Simulation summary

When the reaction Si-O + H2O → Si-OH + H-O of one molecule with one Si-O bond in densified SiO2 glass (for cleavage of one 1.62 Å bond selected for a low transition-state energy, where the attacked Si has 4 O neighbors and the departing O has 2 Si neighbors, with an Si–O–Si angle of 138°) is calculated with rev-vdW-DF2 on r2SCAN+rVV10 geometries (remark: the same calculation in r2SCAN+rVV10 missed its lab check on reaction energies; the glass is a bond-switching model), the energy change on reaction, starting from the free gas and the gas-free glass (negative when favoured) is -0.50 eV.

When an O atom (bonded to 2 Ga and 1 Zn; 2.65 Å from the defect) at interstitial H (charge -1; as a hydroxyl; nearest metals Ga at 2.5 Å, Zn at 2.6 Å, Zn at 2.6 Å, In at 2.6 Å and Zn at 2.7 Å) in amorphous In-Ga-Zn oxide (In:Ga:Zn = 1:1:4) is calculated with DFT-r2SCAN (remark: not checked against measurements; a learned potential made the glass; it may ionize in a larger cell; metals trap two of the electrons, and in HSE06 such forms are almost never as stable as charge +1; without the cell's charged background, about 0.2 eV higher per unit of positive charge; with the core hole its sign may differ), the initial-state oxygen 1s core-electron binding energy minus its mean value in the film without defects is 0.15 eV and the initial-state O 1s core-level binding energy shift relative to the same atom in the defect-free structure is -0.38 eV.

When Ti at the Mo/TiN coincidence phase boundary, (110) plane of Mo against the N-terminated (111) plane of TiN (solute coverage 1 atom per 0.98 nm², 14:13 coincidence cell, 0.8° rotation, TiN strained 0.2% and -2.7%) is calculated with DFT-PBEsol (remark: the same calculation in r2SCAN missed its lab check; an idealized interface, with no sites tried inside the TiN; the fracture surfaces are metastable), the free-surface minus interface segregation energy per solute atom (Rice-Wang, negative = embrittling), with the solute on the TiN fracture surface is -2.77 eV.

We ran DFT-HSE06 on Ti on Hf's site in monoclinic HfO2 (P21/c) (charge -1, spin 1/2, about C1 symmetry, nucleus: O with 2 Hf at 2.00 to 2.09 Å and 1 Ti at 2.05 Å, 2.05 Å from the atom with the most spin) and found that its ¹⁷O A-tensor eigenvalue of smallest magnitude is 0.03 MHz, its ¹⁷O HFC principal value A_ii (second largest in magnitude) is 6.18 MHz, its ¹⁷O A-tensor eigenvalue of largest magnitude is 6.90 MHz and its core-polarization contribution to the ¹⁷O isotropic hyperfine coupling constant is 0.32 MHz.

We ran RPBE//r2SCAN+rVV10 on the etch step (*Si)3SiBr + HBr(g) → (*Si)2SiBr2 + *SiH (HBr breaking the Si-Si back bond) on Si(111) with a monolayer of H (one on each outermost Si atom) (cell area 1.15 nm²) (remark: not checked against measurements; other bonds change too) and found that its energy of reaction (infinitely separated reactants to product) is 1.02 eV.

When the EI fragmentation of gaseous Ca(OH) to Ca⁺ (Ca(OH) + e⁻ → Ca⁺ + OH + 2e⁻) is calculated with B2GP-PLYP-D3(BJ)//ωB97X-D3(BJ) (remark: not checked against measurements), the thermochemical threshold at 0 K is 10.01 eV.

We ran DFT-r2SCAN on an O atom (bonded to 3 In; 3.37 Å from the defect) at an O vacancy holding two H (charge 0; as two H on metals; the missing O was bonded to 4 In; nearest metals In at 2.0 Å, In at 2.1 Å, In at 2.9 Å, In at 3.2 Å and In at 3.6 Å) in In2O3 in the amorphous phase (remark: not checked against measurements; a learned potential made the glass; the structure isn't a minimum in HSE06; with the core hole its sign may differ) and found that its initial-state oxygen 1s core-electron binding energy minus its mean value in the film without defects is -0.25 eV and its initial-state O 1s core-level binding energy shift relative to the same atom in the defect-free structure is 0.24 eV.

We ran LAK on r2SCAN geometries on an O atom (neighbours Ga at 1.88 Å (which has 3 O), Zn at 2.05 Å (5 O), Zn at 2.10 Å (4 O), In at 2.17 Å (6 O); 2.9 Å from the defect) at an O vacancy (charge +1; the missing O was bonded to 1 In, 1 Ga and 2 Zn; nearest metals Ga at 1.6 Å, Zn at 2.1 Å, In at 2.3 Å, Zn at 2.7 Å and Ga at 3.4 Å) in a-InGaZnO4 (cooling rate 270 K/ps) (remark: a learned potential made the glass; the structure isn't a minimum in HSE06; this form is never the stable one in HSE06) and found that its s-projected atomic spin population (PAW sphere) is 0.004 electrons and its p contribution to the atom's net spin in its projector augmented-wave (PAW) sphere is 0.064 electrons.

We ran DFT-r2SCAN on O diffusing interstitially in Pd (#225) (highest saddle point along the three-dimensional migration path, O with 3 Pd in its first coordination shell) (remark: run without spin, though r2SCAN would give the crystal moments; rough, from a coarse k-mesh) and found that its defect relaxation volume is 13.0 Å3.

When SiH3(NiPr2) adsorbed on the clean Rh(111) surface (1.01 intact molecules per nm²) is calculated with vdW-DF2 (remark: the same calculation in r2SCAN+rVV10 missed its lab check; at best metastable, as a reacted form is lower in r2SCAN+rVV10), the adsorption energy E_ads (negative = exothermic) is -0.63 eV.

We ran DFT-r2SCAN on interstitial He atom at a coherent twin interface on the (111) plane of cadmium telluride (CdTe) (#216) (rotational twin, charge state 0) (remark: not checked against measurements) and found that its segregation energy for the most stable site in the planar fault, with negative values meaning binding is -0.075 eV.

We ran HSE06 + Boltzmann transport with a constant mean free path on BaCu2Sb2 (P4/nmm) (r2SCAN structure) (remark: the same calculation in r2SCAN missed its lab check; so anisotropic that a polycrystal's value can lie far from the mean) and found that its apparent carrier density 1/(e·abs(⟨R_H⟩)) at 295 K is 1.10 ×10²² cm⁻³ and its Hall mobility at 295 K divided by the mean free path in nm is 2.85 cm²/(V s).